- F5 Hg2 in P-1, no. 2: HSE06 highest Hg on-site moment magnitude within atom-centered spheres 0.33 Bohr magnetons, highest F on-site moment magnitude within atom-centered spheres 0.17 Bohr magnetons
- Mn3Sn5Br16 in Cm: r2SCAN+U+rVV10 theoretical E_gap 2.69 eV
- Ir2 Mg6 Rh1 in P-3m1, no. 164: r2SCAN average Bader volume per Mg atom 6.0 Å³, average Bader volume per Rh atom 26.2 Å³, average Bader volume per Ir atom 42.4 Å³
- Mg4 Pd1 Zn2 in R-3m, no. 166: r2SCAN ħω_p (intraband, unscreened) 6.08 eV, lowest bare plasma energy over all polarisations 5.48 eV, lowest plasmon energy 11.74 eV, Q_LSP (−ε′/ε″) at 633 nm 0.53, fraction of incident sunlight absorbed by an opaque specimen 27 %, fraction of daylight transmitted by a 10-nm-thick film 23 %
- Ag1 O3 Rb3 in P-1, no. 2: r2SCAN shortest Ag–O distance 1.99 Å, shortest Rb–O distance 2.70 Å
- Au2 Mg8 Pt1 in C2/m, no. 12: r2SCAN absorption cross section per unit volume of a small sphere in water from 400 to 700 nm 17 μm²/μm³, absorption cross section per unit volume of a small sphere in water from 700 to 1350 nm 3.5 μm²/μm³
- Ta4CoP in P4/mcc: r2SCAN spectral reflectance R(λ) at 450 nm 57 %, spectral reflectance R(λ) at 550 nm 56 %, spectral reflectance R(λ) at 633 nm 56 %, spectral reflectance R(λ) at 650 nm 56 %
- B2 Rb2 S7 in C2/c, no. 15: r2SCAN+rVV10 shortest B–S distance 1.90 Å, shortest Rb–S distance 3.29 Å
- I6 In1 Rb2 Sb1 in R3, no. 146: r2SCAN+rVV10 In-site V_zz 1.12 ×10²¹ V/m², In quadrupolar asymmetry parameter η_Q 0.00, abs(C_Q) for In 20.9 MHz, position of the highest-frequency peak in the indium NQR spectrum 3.48 MHz, Sb-site V_zz -0.172 ×10²¹ V/m², Sb quadrupolar asymmetry parameter η_Q 0.00
- Y2ScRh4Ge3 in P-4m2: r2SCAN Im ε_inter at ħω = 3 eV 12, Im ε_inter at ħω = 5 eV 7.8
- Mo10Si5P in I422: r2SCAN spectral reflectance R(λ) at 450 nm 56 %, spectral reflectance R(λ) at 550 nm 53 %, spectral reflectance R(λ) at 633 nm 55 %, spectral reflectance R(λ) at 650 nm 55 %
- Co4 Fe1 Ge1 in C2/m, no. 12: r2SCAN plasma energy 5.26 eV, v_F,rms 4.15 ×10⁵ m/s, ρλ 10.1 ×10⁻¹⁶ Ω m², lowest free-carrier plasma energy 4.63 eV, largest intraband plasma frequency 5.64 eV, product of resistivity and electron mean free path along the most favourable axis 8.28 ×10⁻¹⁶ Ω m²
- Ga1 Si3 Sr2 in Pmm2, no. 25: r2SCAN V/N 23.3 A^3/atom
- VW2Mo in P4/mmm: r2SCAN absorption cross section per unit volume of a small sphere in water from 400 to 700 nm 11 μm²/μm³, absorption cross section per unit volume of a small sphere in water from 700 to 1350 nm 4.0 μm²/μm³
- Ba1 Cu2 Eu1 F2 Te2 in P4mm, no. 99: r2SCAN shifted to the HSE06 gap RI at 589 nm (polarization ⊥ c) 2.68, refractive index n in the crystallographic c direction at λ = 589 nm 2.50
- As1 Ge1 Ni6 in P4/mmm, no. 123: r2SCAN Ge-site V_zz -0.54 ×10²¹ V/m², Ge quadrupolar asymmetry parameter η_Q 0.00, abs(C_Q) for Ge 2.57 MHz, position of the highest-frequency peak in the germanium NQR spectrum 0.428 MHz, As-site V_zz 1.06 ×10²¹ V/m², As quadrupolar asymmetry parameter η_Q 0.00
- Pd8 Ti2 Y1 in C2/m, no. 12: r2SCAN Y-site V_zz 2.64 ×10²¹ V/m², Y quadrupolar asymmetry parameter η_Q 0.71, Ti-site V_zz -0.73 ×10²¹ V/m², Ti quadrupolar asymmetry parameter η_Q 0.60, abs(C_Q) for Ti 4.39 MHz, position of the highest-frequency peak in the titanium NQR spectrum 0.905 MHz
- Ag3 H1 S2 in R-3m, no. 166: r2SCAN electron DOS effective mass 0.40 m_0, effective density of states at the conduction band edge at 300 K 6.3e+18 cm^-3, energy offset of the second conduction band from the first 0.76 eV, m_h 0.73 m_0, valence-band density-of-states effective mass 4.1 m_0, effective valence band density of states (300 K) 2.1e+20 cm^-3
- Mg5 Pt10 Si16 in F-43m, no. 216: r2SCAN spectral reflectance R(λ) at 450 nm 50 %, spectral reflectance R(λ) at 550 nm 45 %, spectral reflectance R(λ) at 633 nm 46 %, spectral reflectance R(λ) at 650 nm 47 %
- Cr1 Cs2 S4 V1 in Fddd, no. 70: r2SCAN+rVV10 magnetic moment 0.62 Bohr magnetons per atom
- YCuGa in C2/m: r2SCAN average Bader volume per Y atom 15.9 Å³, average Bader volume per Cu atom 19.2 Å³, average Bader volume per Ga atom 21.4 Å³
- Al1 Nb1 Zn1 in Imma, no. 74: r2SCAN Nb 4d contribution to N(E_F) in states per eV per Nb atom 0.26, Zn 3d contribution to N(E_F) in states per eV per Zn atom 0.005, Al 3p contribution to N(E_F) in states per eV per Al atom 0.046
- B4 Fr1 H16 Y1 in I41/a, no. 88: r2SCAN shifted to the HSE06 gap RI at 589 nm (polarization ⊥ c) 1.59, refractive index n in the crystallographic c direction at λ = 589 nm 1.58
- Al1 Mg5 Y6 in Cmmm, no. 65: r2SCAN absorption cross section per unit volume of a small sphere in water from 400 to 700 nm 18 μm²/μm³, absorption cross section per unit volume of a small sphere in water from 700 to 1350 nm 6.1 μm²/μm³